Relaxed structures from a DFT study of Co at the coincidence interface of Mo(110) with Si-terminated 3C-SiC(111)

They can include metastable forms and reference structures, such as a clean host or a free molecule. Learned potentials proposed many of the starting structures, and made any amorphous part.

A periodic cell (C40CoMo70Si40, net moment 0.7 μB), relaxed in r2SCAN with the first 32 atoms held:
151
Lattice="-2.7286 7.7175 0 -10.9142 0 0 0.1092 -0.5503 23.1472" pbc="T T T"
Si -10.949 0.038 20.033
Si -5.492 0.038 20.033
Si -10.917 6.227 20.016
Si -5.46 6.227 20.016
Si -8.182 1.572 20.094
Si -2.725 1.572 20.094
Si -10.912 3.148 20.081
Si -5.455 3.148 20.081
Si -8.202 4.701 20.083
Si -2.745 4.701 20.083
C -7.278 0.025 20.551
C -1.821 0.025 20.551
C -10.006 4.699 20.576
C -4.549 4.699 20.576
C -12.711 6.24 20.667
C -7.254 6.24 20.667
C -10.028 1.592 20.796
C -4.571 1.592 20.796
C -7.26 3.145 20.77
C -1.803 3.145 20.77
Mo -10.318 -0.107 22.623
Mo -4.861 -0.107 22.623
Mo -8.581 2.448 22.64
Mo -3.124 2.448 22.64
Mo -12.339 5.031 22.587
Mo -6.882 5.031 22.587
Mo -7.63 -0.115 22.688
Mo -2.173 -0.115 22.688
Mo -11.343 2.441 22.689
Mo -5.886 2.441 22.689
Mo -9.587 5.02 22.696
Mo -4.13 5.02 22.696
Mo -9.622 1.729 1.714
Mo -6.885 1.747 1.677
Mo -4.165 1.73 1.714
Mo -1.428 1.746 1.678
Mo -10.565 4.296 1.667
Mo -7.83 4.314 1.702
Mo -5.107 4.297 1.668
Mo -2.373 4.314 1.706
Mo -11.475 6.866 1.705
Mo -8.713 6.886 1.716
Mo -6.013 6.866 1.708
Mo -3.255 6.886 1.719
Mo -10.566 0.464 3.913
Mo -7.836 0.464 3.929
Mo -5.111 0.477 3.908
Mo -2.377 0.466 3.938
Mo -11.473 3.034 3.918
Mo -8.742 3.039 3.902
Mo -6.014 3.041 3.914
Mo -3.28 3.042 3.907
Mo -12.368 5.607 3.921
Mo -9.653 5.624 3.918
Mo -6.917 5.612 3.908
Mo -4.192 5.623 3.931
Mo -9.679 1.757 6.137
Mo -6.945 1.785 6.125
Mo -4.225 1.787 6.149
Mo -1.477 1.773 6.131
Mo -10.553 4.332 6.119
Mo -7.856 4.341 6.116
Mo -5.095 4.346 6.122
Mo -2.391 4.333 6.136
Mo -11.488 6.924 6.123
Mo -8.769 6.929 6.14
Mo -6.034 6.942 6.103
Mo -3.295 6.911 6.142
Mo -6.89 5.667 8.227
Mo -8.786 3.064 8.331
Mo -12.358 5.545 8.338
Mo -10.637 0.45 8.416
Mo -2.483 0.535 8.412
Mo -7.945 0.551 8.398
Mo -5.24 0.56 8.411
Mo -11.443 3.032 8.362
Mo -3.334 3.084 8.376
Mo -6.039 3.152 8.358
Mo -9.651 5.691 8.355
Mo -4.176 5.701 8.426
Co -8.007 4.555 10.211
Mo -10.423 4.566 10.537
Mo -6.974 6.676 10.521
Mo -7.037 -0.252 10.648
Mo -9.924 1.574 10.595
Mo -4.349 1.663 10.577
Mo -7.039 2.451 10.597
Mo -1.877 3.056 10.614
Mo -4.661 4.521 10.613
Mo -12.892 6.25 10.609
Mo -1.612 -0.039 10.675
Si -8.17 4.614 12.442
Si -10.936 3.049 12.533
Si -2.746 4.62 12.51
Si -10.891 -0.017 12.593
Si -5.427 0.007 12.571
Si -8.201 1.468 12.571
Si -2.715 1.518 12.578
Si -5.448 3.069 12.575
Si -10.943 6.132 12.556
Si -5.448 6.179 12.56
C -7.275 3.047 13.131
C -9.99 4.592 13.122
C -7.268 -0.051 13.17
C -1.789 -0.008 13.198
C -9.999 1.524 13.169
C -4.528 1.54 13.2
C -1.818 3.074 13.169
C -4.545 4.624 13.157
C -12.732 6.151 13.191
C -7.261 6.155 13.165
Si -7.276 3.077 15.036
Si -10 4.625 15.028
Si -7.271 -0.015 15.057
Si -1.812 0.007 15.075
Si -10.004 1.55 15.062
Si -4.542 1.552 15.079
Si -1.822 3.095 15.056
Si -4.547 4.637 15.052
Si -12.73 6.171 15.068
Si -7.268 6.173 15.051
C -11.81 4.628 15.649
C -6.36 4.622 15.642
C -9.086 0.011 15.65
C -3.627 0.01 15.659
C -6.366 1.54 15.659
C -0.905 1.556 15.667
C -9.088 3.093 15.652
C -3.634 3.103 15.668
C -9.081 6.167 15.65
C -3.627 6.177 15.664
Si -9.09 0.026 17.547
Si -11.818 4.649 17.548
Si -6.366 4.645 17.544
Si -3.634 0.024 17.551
Si -6.375 1.566 17.562
Si -0.915 1.572 17.567
Si -9.097 3.116 17.563
Si -3.641 3.118 17.571
Si -9.094 6.187 17.553
Si -3.638 6.19 17.561
C -10.896 0.031 18.149
C -5.44 0.028 18.147
C -10.914 6.197 18.118
C -5.46 6.194 18.119
C -8.195 1.583 18.178
C -2.737 1.584 18.18
C -10.914 3.103 18.176
C -5.461 3.1 18.174
C -8.165 4.651 18.167
C -2.706 4.653 18.17

A periodic cell (C40CoMo70Si40, net moment 1.3 μB), relaxed in r2SCAN with the first 32 atoms held:
151
Lattice="-2.7286 7.7175 0 -10.9142 0 0 0.1092 -0.5503 23.1472" pbc="T T T"
Si -10.949 0.038 20.033
Si -5.492 0.038 20.033
Si -10.917 6.227 20.016
Si -5.46 6.227 20.016
Si -8.182 1.572 20.094
Si -2.725 1.572 20.094
Si -10.912 3.148 20.081
Si -5.455 3.148 20.081
Si -8.202 4.701 20.083
Si -2.745 4.701 20.083
C -7.278 0.025 20.551
C -1.821 0.025 20.551
C -10.006 4.699 20.576
C -4.549 4.699 20.576
C -12.711 6.24 20.667
C -7.254 6.24 20.667
C -10.028 1.592 20.796
C -4.571 1.592 20.796
C -7.26 3.145 20.77
C -1.803 3.145 20.77
Mo -10.318 -0.107 22.623
Mo -4.861 -0.107 22.623
Mo -8.581 2.448 22.64
Mo -3.124 2.448 22.64
Mo -12.339 5.031 22.587
Mo -6.882 5.031 22.587
Mo -7.63 -0.115 22.688
Mo -2.173 -0.115 22.688
Mo -11.343 2.441 22.689
Mo -5.886 2.441 22.689
Mo -9.587 5.02 22.696
Mo -4.13 5.02 22.696
Mo -9.608 1.706 1.712
Mo -6.871 1.724 1.675
Mo -4.147 1.71 1.711
Mo -1.41 1.726 1.678
Mo -10.547 4.275 1.667
Mo -7.816 4.291 1.702
Mo -5.093 4.274 1.664
Mo -2.357 4.293 1.705
Mo -11.458 6.843 1.704
Mo -6 6.843 1.705
Mo -8.696 6.863 1.715
Mo -3.241 6.861 1.717
Mo -10.535 0.426 3.915
Mo -7.804 0.417 3.925
Mo -5.078 0.42 3.904
Mo -2.348 0.422 3.93
Mo -11.442 2.99 3.916
Mo -8.708 2.999 3.904
Mo -5.985 2.995 3.914
Mo -3.252 2.995 3.904
Mo -12.339 5.555 3.912
Mo -9.618 5.57 3.927
Mo -6.883 5.562 3.909
Mo -4.162 5.579 3.924
Mo -9.646 1.712 6.138
Mo -6.885 1.715 6.101
Mo -4.177 1.727 6.129
Mo -1.434 1.71 6.132
Mo -10.507 4.265 6.141
Mo -7.801 4.264 6.145
Mo -5.065 4.269 6.117
Mo -2.346 4.265 6.13
Mo -8.693 6.837 6.115
Mo -11.442 6.854 6.113
Mo -5.991 6.855 6.105
Mo -3.249 6.854 6.122
Mo -7.841 0.444 8.228
Mo -5.076 0.399 8.335
Mo -2.412 0.471 8.341
Mo -12.297 5.494 8.305
Mo -4.162 5.609 8.32
Mo -10.577 0.377 8.421
Mo -11.398 2.984 8.419
Mo -8.709 2.962 8.411
Mo -5.957 2.951 8.403
Mo -3.261 3.011 8.398
Mo -6.867 5.484 8.386
Mo -9.56 5.607 8.394
Co -11.344 6.873 10.227
Mo -6.763 0.51 10.499
Mo -2.475 5.851 10.518
Mo -1.701 -0.061 10.63
Mo -9.981 1.628 10.606
Mo -4.397 1.697 10.59
Mo -10.167 4.554 10.594
Mo -4.83 4.598 10.563
Mo -7.33 3.249 10.671
Mo -1.907 3.161 10.669
Mo -7.383 6.328 10.653
Si -0.053 0.017 12.54
Si -8.225 1.607 12.526
Si -10.987 3.131 12.536
Si -8.279 4.728 12.53
Si -5.509 6.209 12.545
Si -11.027 6.296 12.452
Si -5.488 0.067 12.601
Si -2.765 1.571 12.579
Si -5.526 3.128 12.558
Si -2.818 4.647 12.643
C -10.051 1.582 13.129
C -10.09 4.718 13.11
C -1.863 0.033 13.183
C -7.322 0.07 13.169
C -4.582 1.604 13.181
C -1.863 3.112 13.191
C -7.345 3.166 13.156
C -4.621 4.658 13.208
C -12.791 6.217 13.205
C -7.32 6.238 13.181
Si -10.043 1.591 15.034
Si -7.326 3.148 15.044
Si -10.057 4.696 15.02
Si -1.856 0.043 15.067
Si -7.314 0.06 15.053
Si -4.582 1.605 15.074
Si -1.855 3.129 15.075
Si -4.6 4.678 15.085
Si -12.773 6.223 15.073
Si -7.312 6.227 15.065
C -9.141 3.147 15.636
C -9.125 6.227 15.647
C -9.124 0.061 15.652
C -3.667 0.059 15.659
C -6.402 1.606 15.658
C -0.938 1.587 15.662
C -3.668 3.141 15.679
C -11.854 4.673 15.655
C -6.408 4.677 15.665
C -3.669 6.219 15.674
Si -9.112 0.056 17.546
Si -3.657 0.053 17.552
Si -6.397 1.6 17.561
Si -0.934 1.593 17.565
Si -9.127 3.145 17.555
Si -3.663 3.142 17.578
Si -11.842 4.676 17.551
Si -6.394 4.677 17.557
Si -9.12 6.219 17.551
Si -3.662 6.218 17.566
C -5.461 0.056 18.146
C -10.936 6.223 18.118
C -5.481 6.221 18.124
C -10.914 0.053 18.151
C -8.215 1.611 18.176
C -2.754 1.606 18.183
C -10.936 3.125 18.175
C -5.481 3.127 18.179
C -8.191 4.676 18.167
C -2.726 4.676 18.173

A periodic cell (C40CoMo69Si40, net moment 1.6 μB), relaxed in r2SCAN with the first 32 atoms held:
150
Lattice="-2.7286 7.7175 0 -10.9142 0 0 0.1092 -0.5503 23.1472" pbc="T T T"
Si -10.949 0.038 20.033
Si -5.492 0.038 20.033
Si -10.917 6.227 20.016
Si -5.46 6.227 20.016
Si -8.182 1.572 20.094
Si -2.725 1.572 20.094
Si -10.912 3.148 20.081
Si -5.455 3.148 20.081
Si -8.202 4.701 20.083
Si -2.745 4.701 20.083
C -7.278 0.025 20.551
C -1.821 0.025 20.551
C -10.006 4.699 20.576
C -4.549 4.699 20.576
C -12.711 6.24 20.667
C -7.254 6.24 20.667
C -10.028 1.592 20.796
C -4.571 1.592 20.796
C -7.26 3.145 20.77
C -1.803 3.145 20.77
Mo -10.318 -0.107 22.623
Mo -4.861 -0.107 22.623
Mo -8.581 2.448 22.64
Mo -3.124 2.448 22.64
Mo -12.339 5.031 22.587
Mo -6.882 5.031 22.587
Mo -7.63 -0.115 22.688
Mo -2.173 -0.115 22.688
Mo -11.343 2.441 22.689
Mo -5.886 2.441 22.689
Mo -9.587 5.02 22.696
Mo -4.13 5.02 22.696
Mo -9.596 1.705 1.726
Mo -6.86 1.719 1.69
Mo -4.141 1.702 1.728
Mo -1.404 1.718 1.688
Mo -10.541 4.268 1.68
Mo -7.805 4.288 1.722
Mo -5.084 4.267 1.678
Mo -2.349 4.288 1.715
Mo -11.447 6.839 1.722
Mo -5.992 6.839 1.721
Mo -8.69 6.853 1.732
Mo -3.229 6.855 1.729
Mo -10.517 0.412 3.936
Mo -5.062 0.413 3.943
Mo -11.425 2.991 3.932
Mo -8.69 2.985 3.928
Mo -3.231 2.981 3.929
Mo -6.868 5.545 3.935
Mo -12.324 5.553 3.944
Mo -7.784 0.408 3.961
Mo -2.328 0.404 3.952
Mo -5.961 2.977 3.951
Mo -9.6 5.568 3.955
Mo -4.142 5.558 3.952
Mo -1.406 1.693 6.148
Mo -5.961 6.827 6.137
Mo -9.618 1.706 6.153
Mo -6.861 1.698 6.169
Mo -4.127 1.675 6.183
Mo -5.016 4.245 6.169
Mo -2.32 4.242 6.189
Mo -10.486 4.261 6.162
Mo -7.773 4.256 6.176
Mo -11.42 6.838 6.159
Mo -8.669 6.837 6.171
Mo -3.226 6.833 6.156
Co -2.365 0.387 8.155
Mo -10.566 0.372 8.414
Mo -7.867 0.454 8.356
Mo -11.41 2.9 8.43
Mo -8.698 2.99 8.424
Mo -5.899 2.976 8.428
Mo -12.263 5.435 8.415
Mo -6.737 5.525 8.414
Mo -9.525 5.604 8.415
Mo -4.06 5.623 8.406
Mo -5.048 0.369 8.463
Mo -3.219 2.882 8.468
Mo -1.763 0.006 10.433
Mo -7.15 -0.063 10.612
Mo -9.974 1.643 10.605
Mo -4.557 1.681 10.633
Mo -7.357 3.225 10.627
Mo -10.205 4.642 10.61
Mo -4.744 4.665 10.593
Mo -12.991 6.306 10.634
Mo -1.913 3.292 10.656
Mo -7.536 6.255 10.662
Si -0.107 0.092 12.511
Si -8.259 1.609 12.513
Si -2.805 1.613 12.494
Si -11.014 3.158 12.526
Si -5.56 3.165 12.525
Si -8.3 4.705 12.531
Si -2.847 4.721 12.527
Si -11.019 6.253 12.505
Si -5.549 6.277 12.474
Si -5.541 0.088 12.559
C -1.903 0.086 13.136
C -10.087 1.619 13.123
C -4.623 1.628 13.139
C -7.363 3.159 13.143
C -1.907 3.164 13.135
C -10.103 4.702 13.143
C -4.648 4.717 13.131
C -12.828 6.264 13.142
C -7.353 6.252 13.146
C -7.359 0.073 13.157
Si -7.338 0.065 15.043
Si -1.88 0.069 15.033
Si -10.066 1.612 15.028
Si -4.606 1.616 15.033
Si -7.341 3.151 15.036
Si -1.886 3.155 15.027
Si -10.07 4.698 15.035
Si -4.614 4.703 15.028
Si -12.793 6.244 15.031
Si -7.329 6.238 15.033
C -9.147 0.073 15.634
C -3.687 0.073 15.631
C -6.42 1.609 15.644
C -0.964 1.611 15.637
C -9.152 3.153 15.641
C -3.694 3.159 15.64
C -11.878 4.692 15.63
C -6.418 4.688 15.634
C -9.14 6.236 15.638
C -3.686 6.241 15.635
Si -9.126 0.062 17.536
Si -3.667 0.061 17.535
Si -0.95 1.605 17.55
Si -11.858 4.686 17.536
Si -6.4 4.684 17.538
Si -9.127 6.226 17.545
Si -3.672 6.228 17.543
Si -6.406 1.604 17.553
Si -9.134 3.149 17.555
Si -3.676 3.152 17.554
C -10.926 0.062 18.14
C -5.467 0.061 18.141
C -10.946 6.229 18.111
C -5.489 6.228 18.111
C -8.223 1.614 18.172
C -2.766 1.615 18.17
C -10.948 3.134 18.166
C -5.489 3.134 18.168
C -8.196 4.682 18.16
C -2.739 4.685 18.159

A periodic cell (C40CoMo69Si40, net moment 1.6 μB), relaxed in r2SCAN with the first 32 atoms held:
150
Lattice="-2.7286 7.7175 0 -10.9142 0 0 0.1092 -0.5503 23.1472" pbc="T T T"
Si -10.949 0.038 20.033
Si -5.492 0.038 20.033
Si -10.917 6.227 20.016
Si -5.46 6.227 20.016
Si -8.182 1.572 20.094
Si -2.725 1.572 20.094
Si -10.912 3.148 20.081
Si -5.455 3.148 20.081
Si -8.202 4.701 20.083
Si -2.745 4.701 20.083
C -7.278 0.025 20.551
C -1.821 0.025 20.551
C -10.006 4.699 20.576
C -4.549 4.699 20.576
C -12.711 6.24 20.667
C -7.254 6.24 20.667
C -10.028 1.592 20.796
C -4.571 1.592 20.796
C -7.26 3.145 20.77
C -1.803 3.145 20.77
Mo -10.318 -0.107 22.623
Mo -4.861 -0.107 22.623
Mo -8.581 2.448 22.64
Mo -3.124 2.448 22.64
Mo -12.339 5.031 22.587
Mo -6.882 5.031 22.587
Mo -7.63 -0.115 22.688
Mo -2.173 -0.115 22.688
Mo -11.343 2.441 22.689
Mo -5.886 2.441 22.689
Mo -9.587 5.02 22.696
Mo -4.13 5.02 22.696
Mo -9.605 1.717 1.727
Mo -6.868 1.731 1.689
Mo -4.15 1.716 1.726
Mo -1.414 1.731 1.688
Mo -10.55 4.282 1.676
Mo -7.816 4.301 1.719
Mo -5.094 4.282 1.679
Mo -2.359 4.301 1.716
Mo -11.456 6.852 1.722
Mo -8.697 6.869 1.73
Mo -6.001 6.853 1.722
Mo -3.241 6.871 1.73
Mo -10.542 0.438 3.932
Mo -5.08 0.439 3.943
Mo -11.443 3.01 3.935
Mo -8.712 3.012 3.923
Mo -5.99 3.011 3.94
Mo -3.254 3.013 3.924
Mo -12.34 5.577 3.936
Mo -6.885 5.579 3.943
Mo -7.804 0.434 3.954
Mo -2.351 0.434 3.959
Mo -9.617 5.59 3.958
Mo -4.168 5.593 3.953
Mo -1.442 1.737 6.148
Mo -11.453 6.884 6.147
Mo -9.635 1.74 6.154
Mo -6.899 1.738 6.162
Mo -4.188 1.734 6.163
Mo -10.506 4.293 6.153
Mo -7.787 4.306 6.195
Mo -5.06 4.3 6.159
Mo -2.347 4.293 6.16
Mo -8.714 6.877 6.17
Mo -6 6.87 6.178
Mo -3.252 6.871 6.16
Mo -10.603 0.418 8.421
Mo -5.152 0.418 8.44
Mo -7.905 0.492 8.388
Mo -2.432 0.522 8.369
Mo -11.398 3.002 8.415
Mo -8.729 3.017 8.431
Mo -5.941 3.026 8.42
Mo -3.266 3.033 8.414
Mo -12.281 5.509 8.383
Mo -6.815 5.523 8.445
Mo -9.57 5.641 8.4
Mo -4.119 5.641 8.42
Mo -7.07 -0.099 10.633
Mo -1.687 -0.131 10.633
Mo -9.941 1.612 10.622
Mo -4.495 1.593 10.619
Mo -7.351 3.193 10.633
Mo -1.872 3.171 10.617
Mo -10.16 4.602 10.612
Mo -4.743 4.598 10.614
Mo -12.933 6.274 10.629
Co -7.557 6.243 10.701
Si -5.472 0.016 12.548
Si -8.214 1.569 12.51
Si -2.764 1.569 12.51
Si -10.974 3.12 12.516
Si -5.523 3.106 12.524
Si -8.248 4.695 12.499
Si -2.809 4.673 12.509
Si -10.972 6.211 12.507
Si -5.542 6.194 12.513
Si -10.957 0.044 12.556
C -7.305 0.032 13.14
C -1.866 0.027 13.142
C -10.04 1.582 13.131
C -4.58 1.572 13.133
C -7.326 3.123 13.134
C -1.865 3.123 13.131
C -10.053 4.665 13.134
C -4.607 4.654 13.139
C -12.777 6.209 13.151
C -7.312 6.202 13.184
Si -7.307 0.035 15.034
Si -1.857 0.033 15.035
Si -10.036 1.585 15.031
Si -4.58 1.582 15.033
Si -7.316 3.125 15.028
Si -1.857 3.124 15.028
Si -10.04 4.669 15.029
Si -4.587 4.665 15.032
Si -12.763 6.207 15.038
Si -7.306 6.206 15.059
C -9.118 0.044 15.63
C -3.662 0.045 15.64
C -6.396 1.582 15.638
C -0.939 1.58 15.636
C -9.125 3.128 15.641
C -3.667 3.126 15.641
C -11.849 4.66 15.633
C -6.392 4.656 15.643
C -9.119 6.209 15.644
C -3.661 6.208 15.636
Si -9.11 0.045 17.535
Si -3.652 0.046 17.54
Si -0.935 1.588 17.549
Si -11.842 4.667 17.538
Si -6.384 4.665 17.542
Si -9.116 6.21 17.548
Si -3.658 6.21 17.544
Si -6.392 1.588 17.55
Si -9.119 3.134 17.555
Si -3.661 3.134 17.555
C -10.913 0.047 18.139
C -5.456 0.047 18.141
C -10.935 6.214 18.113
C -5.476 6.213 18.113
C -8.211 1.6 18.171
C -2.753 1.6 18.172
C -10.934 3.119 18.167
C -5.476 3.117 18.17
C -8.184 4.669 18.162
C -2.726 4.669 18.16

A periodic cell (C40CoMo69Si40, net moment 1.7 μB), relaxed in r2SCAN with the first 32 atoms held:
150
Lattice="-2.7286 7.7175 0 -10.9142 0 0 0.1092 -0.5503 23.1472" pbc="T T T"
Si -10.949 0.038 20.033
Si -5.492 0.038 20.033
Si -10.917 6.227 20.016
Si -5.46 6.227 20.016
Si -8.182 1.572 20.094
Si -2.725 1.572 20.094
Si -10.912 3.148 20.081
Si -5.455 3.148 20.081
Si -8.202 4.701 20.083
Si -2.745 4.701 20.083
C -7.278 0.025 20.551
C -1.821 0.025 20.551
C -10.006 4.699 20.576
C -4.549 4.699 20.576
C -12.711 6.24 20.667
C -7.254 6.24 20.667
C -10.028 1.592 20.796
C -4.571 1.592 20.796
C -7.26 3.145 20.77
C -1.803 3.145 20.77
Mo -10.318 -0.107 22.623
Mo -4.861 -0.107 22.623
Mo -8.581 2.448 22.64
Mo -3.124 2.448 22.64
Mo -12.339 5.031 22.587
Mo -6.882 5.031 22.587
Mo -7.63 -0.115 22.688
Mo -2.173 -0.115 22.688
Mo -11.343 2.441 22.689
Mo -5.886 2.441 22.689
Mo -9.587 5.02 22.696
Mo -4.13 5.02 22.696
Mo -9.602 1.707 1.727
Mo -6.866 1.722 1.69
Mo -4.145 1.708 1.724
Mo -1.407 1.723 1.688
Mo -10.543 4.274 1.679
Mo -7.813 4.292 1.719
Mo -5.089 4.272 1.679
Mo -2.352 4.294 1.719
Mo -11.452 6.844 1.722
Mo -5.998 6.844 1.72
Mo -8.693 6.862 1.73
Mo -3.236 6.861 1.729
Mo -10.523 0.42 3.941
Mo -5.075 0.424 3.942
Mo -11.432 2.991 3.937
Mo -8.697 2.992 3.929
Mo -5.974 2.993 3.937
Mo -3.243 2.995 3.923
Mo -12.329 5.559 3.938
Mo -6.876 5.561 3.936
Mo -4.153 5.578 3.947
Mo -7.795 0.415 3.96
Mo -2.34 0.418 3.955
Mo -9.615 5.576 3.959
Mo -5.976 6.853 6.146
Mo -9.617 1.705 6.169
Mo -6.896 1.697 6.183
Mo -4.176 1.714 6.159
Mo -1.424 1.709 6.151
Mo -10.496 4.269 6.157
Mo -7.783 4.264 6.168
Mo -5.043 4.268 6.151
Mo -2.329 4.269 6.158
Mo -8.688 6.843 6.169
Mo -3.234 6.843 6.159
Mo -11.425 6.869 6.185
Mo -10.561 0.397 8.429
Mo -5.114 0.383 8.414
Mo -7.873 0.452 8.447
Mo -2.432 0.461 8.359
Mo -11.388 2.96 8.421
Mo -8.705 2.971 8.433
Mo -5.914 2.977 8.427
Mo -3.247 2.996 8.421
Mo -12.27 5.458 8.399
Mo -6.798 5.472 8.403
Mo -9.536 5.6 8.399
Mo -4.086 5.622 8.411
Mo -1.637 -0.071 10.616
Mo -4.527 1.629 10.626
Mo -9.981 1.661 10.634
Mo -7.345 3.197 10.632
Mo -1.894 3.201 10.623
Mo -4.74 4.627 10.606
Mo -10.22 4.662 10.611
Mo -12.894 6.291 10.633
Mo -7.531 6.277 10.633
Co -7.091 -0.191 10.694
Si -5.545 0.071 12.535
Si -8.24 1.583 12.507
Si -2.789 1.596 12.506
Si -11 3.15 12.529
Si -5.542 3.137 12.516
Si -8.288 4.694 12.521
Si -2.821 4.704 12.514
Si -5.548 6.239 12.497
Si -10.98 6.257 12.505
Si -10.965 0.072 12.557
C -1.881 0.06 13.14
C -10.061 1.615 13.138
C -4.61 1.602 13.129
C -7.346 3.145 13.131
C -1.891 3.148 13.136
C -10.085 4.695 13.144
C -4.626 4.689 13.129
C -7.352 6.239 13.144
C -7.344 0.069 13.169
C -12.791 6.239 13.155
Si -1.868 0.054 15.034
Si -10.05 1.604 15.035
Si -4.596 1.6 15.029
Si -7.328 3.14 15.028
Si -1.873 3.141 15.031
Si -10.057 4.688 15.035
Si -4.6 4.686 15.026
Si -12.775 6.227 15.04
Si -7.323 6.228 15.033
Si -7.325 0.056 15.05
C -9.135 0.062 15.64
C -3.676 0.061 15.63
C -6.408 1.601 15.644
C -0.952 1.598 15.639
C -9.137 3.146 15.643
C -3.683 3.144 15.639
C -11.864 4.677 15.637
C -6.407 4.678 15.629
C -9.13 6.226 15.643
C -3.673 6.226 15.635
Si -9.119 0.055 17.539
Si -3.661 0.055 17.534
Si -11.85 4.678 17.539
Si -6.393 4.678 17.536
Si -9.121 6.22 17.547
Si -3.665 6.22 17.543
Si -6.399 1.6 17.553
Si -0.943 1.598 17.551
Si -9.126 3.144 17.556
Si -3.67 3.144 17.554
C -10.921 0.055 18.142
C -5.462 0.056 18.141
C -10.94 6.222 18.113
C -5.483 6.223 18.11
C -8.217 1.609 18.173
C -2.761 1.609 18.171
C -10.941 3.127 18.168
C -5.483 3.129 18.168
C -8.189 4.677 18.161
C -2.734 4.677 18.16

A periodic cell (C40CoMo69Si40, net moment 1.6 μB), relaxed in r2SCAN with the first 32 atoms held:
150
Lattice="-2.7286 7.7175 0 -10.9142 0 0 0.1092 -0.5503 23.1472" pbc="T T T"
Si -10.949 0.038 20.033
Si -5.492 0.038 20.033
Si -10.917 6.227 20.016
Si -5.46 6.227 20.016
Si -8.182 1.572 20.094
Si -2.725 1.572 20.094
Si -10.912 3.148 20.081
Si -5.455 3.148 20.081
Si -8.202 4.701 20.083
Si -2.745 4.701 20.083
C -7.278 0.025 20.551
C -1.821 0.025 20.551
C -10.006 4.699 20.576
C -4.549 4.699 20.576
C -12.711 6.24 20.667
C -7.254 6.24 20.667
C -10.028 1.592 20.796
C -4.571 1.592 20.796
C -7.26 3.145 20.77
C -1.803 3.145 20.77
Mo -10.318 -0.107 22.623
Mo -4.861 -0.107 22.623
Mo -8.581 2.448 22.64
Mo -3.124 2.448 22.64
Mo -12.339 5.031 22.587
Mo -6.882 5.031 22.587
Mo -7.63 -0.115 22.688
Mo -2.173 -0.115 22.688
Mo -11.343 2.441 22.689
Mo -5.886 2.441 22.689
Mo -9.587 5.02 22.696
Mo -4.13 5.02 22.696
Mo -9.608 1.709 1.724
Mo -6.871 1.726 1.688
Mo -4.151 1.71 1.725
Mo -1.414 1.726 1.688
Mo -10.549 4.275 1.678
Mo -7.816 4.295 1.716
Mo -5.093 4.276 1.678
Mo -2.358 4.295 1.717
Mo -11.457 6.846 1.72
Mo -6.001 6.847 1.718
Mo -8.698 6.863 1.731
Mo -3.241 6.863 1.731
Mo -10.539 0.427 3.932
Mo -5.082 0.43 3.935
Mo -11.44 2.997 3.939
Mo -8.706 3 3.928
Mo -5.989 3 3.939
Mo -3.254 3.005 3.927
Mo -12.338 5.566 3.939
Mo -9.617 5.58 3.95
Mo -6.879 5.565 3.941
Mo -4.164 5.585 3.949
Mo -7.809 0.425 3.955
Mo -2.349 0.425 3.954
Mo -11.45 6.86 6.141
Mo -8.707 6.852 6.15
Mo -9.636 1.724 6.169
Mo -6.893 1.724 6.168
Mo -4.19 1.725 6.163
Mo -1.439 1.722 6.152
Mo -10.502 4.272 6.163
Mo -7.81 4.27 6.18
Mo -5.06 4.269 6.169
Mo -2.346 4.274 6.164
Mo -5.993 6.864 6.15
Mo -3.253 6.854 6.16
Mo -7.921 0.448 8.34
Mo -10.608 0.405 8.438
Mo -5.148 0.415 8.43
Mo -2.434 0.487 8.376
Mo -11.379 2.993 8.41
Mo -5.973 2.981 8.438
Mo -3.283 3.007 8.412
Mo -12.278 5.485 8.394
Mo -6.806 5.509 8.377
Mo -9.543 5.619 8.41
Mo -4.096 5.634 8.422
Mo -8.693 3.006 8.474
Mo -1.66 -0.082 10.637
Mo -7.124 -0.016 10.609
Mo -9.911 1.629 10.621
Mo -4.488 1.632 10.627
Mo -1.878 3.186 10.611
Mo -10.19 4.615 10.617
Mo -4.786 4.591 10.599
Mo -12.922 6.258 10.639
Mo -7.499 6.251 10.625
Co -7.33 3.301 10.724
Si -5.499 0.05 12.546
Si -8.213 1.605 12.509
Si -2.771 1.585 12.519
Si -10.984 3.13 12.522
Si -5.553 3.122 12.519
Si -8.251 4.66 12.506
Si -2.82 4.684 12.509
Si -10.972 6.232 12.504
Si -5.528 6.217 12.511
Si -10.95 0.06 12.553
C -1.865 0.045 13.145
C -7.318 0.055 13.146
C -10.04 1.6 13.134
C -4.593 1.593 13.133
C -1.875 3.135 13.135
C -10.059 4.674 13.131
C -4.617 4.667 13.135
C -7.328 6.213 13.149
C -7.333 3.127 13.17
C -12.78 6.22 13.151
Si -7.313 0.049 15.037
Si -1.857 0.044 15.036
Si -10.038 1.596 15.034
Si -4.586 1.593 15.033
Si -1.862 3.134 15.031
Si -10.044 4.678 15.027
Si -4.593 4.674 15.031
Si -12.765 6.217 15.037
Si -7.311 6.215 15.037
Si -7.32 3.132 15.051
C -9.123 0.054 15.633
C -3.667 0.052 15.632
C -6.398 1.589 15.649
C -0.942 1.59 15.638
C -3.672 3.136 15.642
C -11.852 4.669 15.633
C -6.397 4.67 15.642
C -9.122 6.219 15.637
C -3.664 6.216 15.635
C -9.132 3.138 15.651
Si -3.655 0.05 17.535
Si -9.112 0.05 17.536
Si -11.844 4.673 17.538
Si -6.387 4.674 17.542
Si -9.117 6.215 17.544
Si -3.659 6.214 17.543
Si -6.393 1.592 17.555
Si -0.937 1.593 17.55
Si -9.123 3.14 17.559
Si -3.664 3.139 17.556
C -10.915 0.051 18.14
C -5.457 0.05 18.142
C -10.935 6.218 18.112
C -5.477 6.219 18.113
C -8.213 1.604 18.173
C -2.756 1.604 18.171
C -10.938 3.123 18.17
C -5.478 3.123 18.17
C -8.186 4.674 18.162
C -2.728 4.673 18.16
